Computed values

When Mn on the Ti site in rutile (O$_{2}$Ti) (charge -2, spin 5/2, about D2h symmetry) is calculated with r2SCAN on HSE06 geometries, the net spin on all the Mn atoms is 4.36 electrons, the net spin on all the O atoms is 0.21 electrons and the net spin on all the Ti atoms is 0.42 electrons. When Mn on the Zr site in m-O$_{2}$Zr (charge state +1, total spin 2, approximate point group C1) is calculated with PBEsol on HSE06 geometries, the net spin on all the Mn atoms is 2.74 electrons, the net spin on all the O atoms is 1.25 electrons and the net spin on all the Zr atoms is 0.01 electrons.